According to r²SCAN, K2Ti2O5 (Pbam) has a ΔHf of -2.86 eV/atom. At the r2SCAN+rVV10 level, Al2Te2S (Cc) shows a ΔHf of -0.73 eV/atom. At the vdW-DF-cx level, Pb3O2(OH)2 (I-4) shows a ΔHf of -1.06 eV/atom. According to r²SCAN, Mg2ZrO4 (C2/m) has a ΔHf of -3.23 eV/atom. According to r2SCANh, Li7Au2Ta15O44 (P1) has a ΔHf of -2.75 eV/atom. At the r²SCAN level, ZrTi5O12 (Cm) shows a ΔHf of -3.37 eV/atom. According to r2SCAN+U, ZnNiSnO4 (Imma) has a ΔHf of -1.70 eV/atom. At the r2SCAN+U level, NaNi3O6 (C2/m) shows a ΔHf of -1.04 eV/atom. According to r2SCAN+rVV10, PbSbTeSeI (P321) has a ΔHf of -0.42 eV/atom. According to r2SCAN+U, MgNiO2 (P4/mmm) has a ΔHf of -2.16 eV/atom. According to r2SCAN+rVV10, NaAcTe2 (R-3m) has a ΔHf of -1.65 eV/atom. At the r2SCAN+U level, Cu3Ru4O12 (Im-3) shows a ΔHf of -1.09 eV/atom. At the r2SCAN+rVV10 level, Ca15MgBi8I8 (Pc) shows a ΔHf of -1.33 eV/atom. According to r²SCAN, Fe6CoAl (P4/mmm) has a ΔHf of -0.14 eV/atom. According to r²SCAN, BAsO3 (P213) has a ΔHf of -1.89 eV/atom. According to r2SCANh, CuBe11Se12 (Fdd2) has a ΔHf of -0.57 eV/atom. According to GGA-PBEsol, Zr3Os3SiP2 (P-62m) has a ΔHf of -1.02 eV/atom. According to r2SCAN+rVV10, NaBiTe2 (Fd-3m) has a ΔHf of -0.64 eV/atom. According to r²SCAN, KBeVO4 (I-4) has a ΔHf of -2.67 eV/atom. According to r²SCAN, Ba4Al9 (I4/mmm) has a ΔHf of -0.01 eV/atom. At the r²SCAN level, RbTlSn2O3 (P213) shows a ΔHf of -1.32 eV/atom. At the GGA-PBEsol level, HfGe2 (P6222) shows a ΔHf of -0.53 eV/atom. At the r²SCAN level, LaSCl (P4/nmm) shows a ΔHf of -2.63 eV/atom. At the r2SCAN+U level, Y18MnMo5O36 (P-3) shows a ΔHf of -3.47 eV/atom. According to r2SCAN+rVV10, LiHgZnInSe2S2 (P1) has a ΔHf of -0.81 eV/atom. At the r2SCAN+rVV10 level, AgAsS2 (P-1) (spin polarisation off) shows a ΔHf of -0.14 eV/atom. According to r²SCAN, NaSr4Ca10B5N15 (P4/m) has a ΔHf of -1.11 eV/atom. According to r²SCAN, Pu4MnFe3Si4 (P-42m) has a ΔHf of -0.42 eV/atom. According to HSE06+D3, Cd6(OH)S5Cl (P21/m) has a ΔHf of -0.85 eV/atom. According to r2SCAN+rVV10, CdInAsTe (Pmn21) has a ΔHf of -0.41 eV/atom. At the r2SCAN+rVV10 level, Ba2Nd2Cd2H (P-4m2) shows a ΔHf of -0.36 eV/atom. According to r²SCAN, Mn2Co5Ir9 (P-6m2) has a ΔHf of -0.03 eV/atom.